With r²SCAN+rVV10, we obtain for a Ti atom (bonded to 4 O) of gaseous tetraethoxotitanium (Ti(OEt)4) (isolated molecule) a min. Ti-O bond distance of 1.80 Å and a longest Ti–O bond length of 1.81 Å.